Simulation summary

Task: estimate the r2SCAN with spin-orbit coupling result for InHg2CuSe4 (Cm).
Answer: r²SCAN bandgap Eg with SOC 0.00 eV

Task: estimate the r2SCAN with spin-orbit coupling result for CdHg4Se5 (I-4m2).
Answer: r²SCAN bandgap Eg with SOC 0.00 eV

Task: estimate the r2SCAN with spin-orbit coupling result for Bi4GeS7 (P-3m1).
Answer: r²SCAN bandgap Eg with SOC 0.44 eV

Task: estimate the r2SCAN with spin-orbit coupling result for In4Sb3P (Pmm2).
Answer: r²SCAN bandgap Eg with SOC 0.06 eV